| crystal | space group | case | method | remark | lowest eigenvalue of the elastic dipole tensor in charge state -1, with the Fermi level at the VBM (positive for lattice expansion) [eV] | median eigenvalue of Pij for q = -1 and EF = Ev (positive = lattice expansion) [eV] | largest principal elastic dipole component, q = -1, Fermi level referenced to and set at the VBM (positive sign for lattice dilation) [eV] |
|---|---|---|---|---|---|---|---|
| monoclinic HfO2 | - | S_O-H_i complex, lowest formation energy configuration for each q | HSE06 | not checked against measurements | -0.3 | 11.0 | 21.7 |
| alpha-Al2O3 | R-3c | Zr_Al-H_i complex, lowest formation energy configuration for each q | DD-r²SCAN | the supercell may bias an open shell's anisotropy; not checked against measurements | 13.6 | 34.4 | 35.5 |